[PBEsol] Be7 Hf1 (space group P-6m2): density of states within about 0.4 eV of the Fermi level = 0.475 states/eV per atom, highest zone-centre vibration of the computed cell = 626.9 cm⁻¹
[LAK] Au1 Mg1 Sb1 (space group F-43m) (remark: doubtful): density of states within about 0.4 eV of the Fermi level = 0.116 states/eV per atom
[PBEsol] titanium aluminide (space group P4/nmm), 4/4 superlattice: density of states within about 0.4 eV of the Fermi level = 0.888 states/eV per atom
[LDA] YAg (space group R-3m): density of states within about 0.4 eV of the Fermi level = 0.798 states/eV per atom
[PBEsol] ordered Hf0.25Ti0.75H2 (space group I4/mmm): density of states within about 0.4 eV of the Fermi level = 0.364 states/eV per atom, highest zone-centre vibration of the computed cell = 1406 cm⁻¹, energy of mixing from TiH2 and HfH2 in the I4/mmm structure = 4.827 meV/atom
[PBEsol] diamond-cubic Ge (space group Fd-3m): density of states within about 0.4 eV of the Fermi level = 0.039 states/eV per atom, shear modulus (Hill average) = 47.94 GPa, Young's modulus (Hill average) = 116.3 GPa, elastic constant C11 = 115.0 GPa, elastic constant C12 = 43.61 GPa, elastic constant C44 = 58.43 GPa [measured: shear modulus = 52 GPa (300 K, sqrt(C44(C11-C12)/2) from single-crystal constants), Young's modulus = 129 GPa, C11 = 128.35 GPa (single crystal, 298 K), C12 = 48.2 GPa (single crystal), C44 = 67.7 GPa (diamond, single crystal, 300 K)]
[PBEsol] Li1 Mg7 (space group P-6m2): density of states within about 0.4 eV of the Fermi level = 0.375 states/eV per atom, highest zone-centre vibration of the computed cell = 290.3 cm⁻¹
[LDA] Al4 Co1 Os3 (space group Im-3m): density of states within about 0.4 eV of the Fermi level = 0.659 states/eV per atom, shear modulus (Hill average) = 121.7 GPa, Young's modulus (Hill average) = 313.8 GPa, highest zone-centre vibration of the computed cell = 395.2 cm⁻¹, energy of mixing from OsAl and CoAl in the Pm-3m structure = 26.32 meV/atom, Poisson's ratio (Hill average) = 0.289
[LDA] ordered Hf0.5Ti0.5H2 (space group P4/mmm): density of states within about 0.4 eV of the Fermi level = 0.301 states/eV per atom, shear modulus (Hill average) = 35.71 GPa, Young's modulus (Hill average) = 99.70 GPa, highest zone-centre vibration of the computed cell = 1419 cm⁻¹, Poisson's ratio (Hill average) = 0.396, longitudinal speed of sound in a polycrystal = 4.968 km/s
[WC] rock-salt ZrC (space group Fm-3m): density of states within about 0.4 eV of the Fermi level = 0.162 states/eV per atom
[rSCAN] Al2 Ni1 Os1 (space group P4/mmm): density of states within about 0.4 eV of the Fermi level = 0.261 states/eV per atom
[LDA] palladium diantimonide (space group Pa-3), lattice parameters set to AuSb2 values: density of states within about 0.4 eV of the Fermi level = 0.424 states/eV per atom
[MS2] Pb1 S2 Y1 (space group P4/mmm): density of states within about 0.4 eV of the Fermi level = 0.443 states/eV per atom, energy of mixing from YS and PbS in the Fm-3m structure = 128.5 meV/atom
[PW91] platinum: density of states within about 0.4 eV of the Fermi level = 1.486 states/eV per atom
[PBE] Mg3 Pb1 Se4 (space group Pm-3m): density of states within about 0.4 eV of the Fermi level = 0.044 states/eV per atom
[LDA] Ba1 Hg3 Sr2 (space group P-3m1): density of states within about 0.4 eV of the Fermi level = 0.646 states/eV per atom, energy of mixing from SrHg and BaHg in the Pm-3m structure = 7.046 meV/atom